## antipolar orthorhombic Pbca HfO$_{2}$ with cation fractions of 6.25% yttrium and 6.25% vanadium, fully relaxed, single Hf$_{28}$Y$_{2}$V$_{2}$O$_{64}$ SQS
DFT-PBEsol results
remark: not checked against measurements
shortest edge of the pseudocubic cell: 4.987 Å
middle edge of the pseudocubic cell: 5.048 Å
longest edge of the pseudocubic cell: 5.209 Å

## Gd:Hf$_{0.25}$Zr$_{0.75}$O$_{2}$ in the antipolar Pbca phase, 12.5 cation% Gd, with compensating V_O on 3.12% of O sites, fully relaxed, single Zr$_{21}$Hf$_{7}$Gd$_{4}$O$_{62}$ SQS
DFT-r2SCAN results
remark: not checked against measurements
shortest edge of the pseudocubic cell: 5.094 Å
middle edge of the pseudocubic cell: 5.159 Å
longest edge of the pseudocubic cell: 5.287 Å

## antipolar orthorhombic (Pbca) HfO2 with Ti on 12.5% of the cation sites, clamped to the polar phase's (111) plane at 0% biaxial strain, in its own lowest orientation, one quasi-random Hf28Ti4O64 cell
DFT (LDA) results
remark: not checked against measurements
shortest edge of the pseudocubic cell: 4.916 Å
middle edge of the pseudocubic cell: 4.970 Å
longest edge of the pseudocubic cell: 5.151 Å

## tetragonal (P42/nmc) ZrO2 with Sr on 3.12% of the cation sites, compensating vacancies on 1.56% of the O sites and uncompensated vacancies on 1.56% of the O sites, stress-free, one quasi-random Zr31SrO62 cell
DFT-HSE06 results
remark: not checked against measurements
shortest edge of the pseudocubic cell: 5.093 Å
middle edge of the pseudocubic cell: 5.093 Å
longest edge of the pseudocubic cell: 5.192 Å